DFT results

At the r2SCAN meta-GGA level, tetragonal Zr-Pd-Bi compound Zr₂Pd₉Bi [P4/mmm] shows a K0 of 165 GPa. At the r2SCAN meta-GGA level, monoclinic Y-Ni compound Y₅Ni₂ [C2/c] shows a K0 of 55 GPa. According to r2SCAN meta-GGA, ScPdCuIn [F-43m] has a K0 of 119 GPa. At the r2SCAN+rVV10 level, HgH4TeO6 [Pna21] shows a K0 of 50 GPa. According to r2SCAN meta-GGA, tetragonal Sc-Rh-In-Al compound Sc₂Rh₄InAl [P4/mmm] has a K0 of 172 GPa. At the r2SCAN meta-GGA level, Pd2SnGe [Pmn21] shows a K0 of 123 GPa. At the r2SCAN meta-GGA level, monoclinic lithium triniobate [Cm] shows a K0 of 124 GPa. According to r2SCAN meta-GGA, orthorhombic yttrium niobium cobalt antimonide (YNbCo₂Sb₂) [Pmn2₁] has a K0 of 124 GPa. According to r2SCAN meta-GGA, Zr3ON [R-3] has a K0 of 194 GPa. At the r2SCAN meta-GGA level, monoclinic silver iridium sulfide (AgIrS₂) [P2₁/m] shows a K0 of 109 GPa. According to r2SCAN+U, CoTi3Sn2(PO4)6 [P1] has a K0 of 51 GPa. According to r2SCAN+rVV10, orthorhombic C₂H₆O₂S [Cmcm] has a K0 of 14 GPa.